{"formula": "KRbTiBrCl₅", "sg": "Imm2", "xc": "hybrid DFT (HSE06)", "mean distance from K to its 12 nearest neighbours [Å]": 3.597}